DFT results

VFe5C2 (vanadium iron carbide) in P2_1, No. 4 by SevenNet-0 (machine-learned potential) → bulk elastic modulus 182 GPa